Compound, Symmetry, Theory, Magnetic moment [μB per atom]
GeSe2Sr, No. 9, r2SCAN+rVV10, 0.0
Br2Cl4Cs2Se, No. 139, r2SCAN+rVV10, 0.0
CuLaMgSb2, No. 156, r²SCAN, 0.0
Sr3Tl2H2, I4/mmm, r2SCAN+rVV10, 0.0
As2BiCsSn, No. 156, r2SCAN+rVV10, 0.0
RbNbMoO6, R3m, GGA-PBE, 0.0
H2NY2, No. 164, optB86b-vdW, 0.0
Cl7Nb2O, No. 2, r2SCAN+D4, 0.0